Simulation summary

Pd4AuSn (C2/m, #12), (110) face, 3.6 Å slab by DFT-HSE06 (remark: doubtful: it includes the strain energy of another functional's geometry) -> surface energy γ 1.39 J/m^2